{"formula": "rhombohedral MoS₂", "xc": "GFN1-xTB (tight binding)", "remark": "doubtful: it relaxed to a cell whose proportions differ from the given one's by over 8%", "theoretical energy gap [eV]": 1.05}
{"formula": "trigonal CsInMo₂O₈", "sg": "P-3m1", "xc": "DFT-PBE", "theoretical energy gap [eV]": 3.94}